InGaNAs (Pm); PET-MAD-S 1.6 (machine-learned potential); ΔE_f: -0.11 eV per atom
AuInSe2 (R-3m); DFT-r2SCAN; ΔE_f: -0.42 eV per atom